Calculated properties

With rev-vdW-DF2, we obtain for Br4 In2 Se1 (I4/mmm, #139) a formation energy of -0.64 eV atom⁻¹.
Calculations on Sn1 Te2 Zn1 (R3m, #160) with r2SCAN+rVV10 yield a formation energy of -0.29 eV atom⁻¹.
With LDA, we obtain for Ga3AlNAs3 (Amm2) (remark: doubtful: it includes the strain energy of another functional's geometry) a formation energy of -0.22 eV atom⁻¹.
Calculations on PbSi5C2 (Amm2) with GGA-PBEsol yield a formation energy of 0.44 eV atom⁻¹.